DFT results

* ZnInGaSe3Te (space group P1), P1 order with 67% unlike pairs: PBEsol+U (remark: doubtful: it includes the strain energy of another functional's geometry) E_rel (reference: P1 ordering, 100% unlike pairs) 5.870 meV atom⁻¹
* KNbO6Sc2 (space group R3, #146): GGA-PBEsol energy at which optical absorption first reaches 10 per micrometre 3.797 eV, 589 nm reflectivity 15.99 %, refractive index n (λ = 589 nm) 2.333, Im(ñ) at 589 nm 0.000, refractive index n (λ = 193 nm) 2.016, Im(ñ) at 193 nm 1.254
* Pt3S8Zr (space group P-3m1, #164): r2SCAN+D3(BJ) average volume per atom 19.4 Å3/atom
* wurtzite zinc sulfide, ε_biax = +3% in the (11-20) plane: GW (G0W0@LDA) calculated Eg 3.04 eV [measured: unstrained ZnS (2H, P63mc): band gap = 3.91 eV (2 K, gap at Gamma)]